First-principles data

compound  symmetry  case  functional  remark  result  measured
MnFe2CoNi2  P2/m  (001) surface, 6.1 Å film  LDA (VWN)  -  net magnetic moment μ 2.02 μB per atom  -
TaAl4  C2/m  -  LAK  -  DOS near E_F (about ±0.4 eV) 0.430 states/eV per atom  -
Cr  Im-3m  (001) surface, 5.6 Å film  DFT-r2SCAN  doubtful: it includes the strain energy of another functional's geometry  surface energy γ 3.80 J m-2  Cr (Im-3m): mean surface energy 2.3 J/m² (solid-vapor, at the melting point)
Ti5MoIr6  Pm  neutral Ir vacancy (site 4 of 6), 24-atom cell, from the pure elements  DFT-PBEsol  -  formation energy E_f 2.38 eV  -
GaBP2  R3m  Si substituting for B, under +1% of biaxial strain in the (0001) plane ({111} on the underlying cubic axes), 14.3% Si  SCAN  -  calculated gap between the highest occupied and lowest unoccupied levels 0.000 eV  -
PdFe  R-3m  (11-20) surface, 5.4 Å film  DFT-PBE  -  surface energy γ 1.64 J m-2  -
Fe2Ni (110) surface  #67  4.6 Å slab  PET-OMat-S (machine-learned potential)  doubtful: the cells may differ in a second way, such as a distortion that only some of them made, so their differences needn't come from the stated change  surface energy γ 2.44 J m-2  -
CdHgZnTe3  Imm2  (010) surface, 11.4 Å film  DFT-PBE  -  ionization potential 5.07 eV  -
GeBiSbTe4  -  Sn_Sb defect in a sheet, 1-in-4 replacement  DFT-PBEsol  -  substitution energy -0.18 eV  -
Cs2NaScF6  #123  -  DFT (LDA)  -  heat of formation -3.76 eV atom⁻¹  -
WMoO6  #6  -  r2SCAN+rVV10  -  V/N 12.3 A^3/atom  -
AgAl  #187  V_Al^0 defect, in-plane strain: +0.8% biaxial, plane: (0001), cell size: 36 atoms, μ_Ag at the Ag-rich limit  DFT (LDA)  doubtful: it includes the strain energy of another functional's geometry  formation energy E_f 0.29 eV  -
CdHgZn2P2BrCl  #8  -  DFT-r2SCAN  doubtful: it includes the strain energy of another functional's geometry  heat of formation -0.52 eV atom⁻¹  -
CuGaAsCl (010) surface  #9  7.9 Å slab  PET-OMAD-S (machine-learned potential)  -  surface energy γ 0.20 J m-2  -
Zr4NbN5  C2/m  O substituting for N (next to 6 Zr), 6.67% O  DFT-PBE  doubtful: the cells may differ in a second way, such as a distortion that only some of them made, so their differences needn't come from the stated change  DOS near E_F (about ±0.4 eV) 0.343 states/eV per atom  -
In2SeS  #186  freestanding sheet, 3-layer  PBE+D3(BJ)  doubtful  electron affinity (EA) 4.56 eV  -
MnSe  C2/m  Cl substituting for Se, under +2% of biaxial strain in the (11-20) plane, 1 in 18  AM05  doubtful: it includes the strain energy of another functional's geometry  substitution energy 0.23 eV  -
In2TeSe  -  sheet  DFT-PBE  -  electron affinity (EA) 3.83 eV  -
monoclinic Cr3Te4 (001) surface  -  6.1 Å slab  DFT-PBE  -  net magnetic moment μ 0.80 μB per atom  -
hexagonal La2O3  -  V_O^0 defect (6-fold site), La-rich environment, 30 atoms per supercell  DFT-PBEsol  -  formation energy E_f 0.56 eV  -
GaAl7N8  #65  -  DFT-PBEsol  -  calculated maximum bandgap in the neighbourhood of the Fermi energy 3.384 eV; calculated gap between the highest occupied and lowest unoccupied levels 3.384 eV  -
Cu2FeGeS4  #121  V_Cu^0 defect, periodic cell with 32 atoms  DFT-HSE06  not the ground state  net spin magnetisation per cell 15 Bohr magnetons; largest single-site spin moment (m_max) 3.345 Bohr magnetons  -
K4PtNiH4  #123  -  DFT-PBEsol  -  heat of formation -0.13 eV atom⁻¹  -
WAs  #186  -  DFT-PBE  -  heat of formation 0.47 eV atom⁻¹  -